{"formula": "RuB", "sg": "Immm", "case": "(010) surface, 9.8 Å film", "xc": "DFT (PBEsol)", "E_vac − EF [eV]": 5.53}
{"formula": "mitrofanovite Pt3Te4", "sg": "R-3m, rhombohedral", "case": "Pt-site In (next to 6 Te), on 1 of 12 sublattice sites", "xc": "hybrid DFT (HSE06)", "remark": "doubtful: it includes the strain energy of another functional's geometry", "substitution energy E_sub [eV]": 1.32}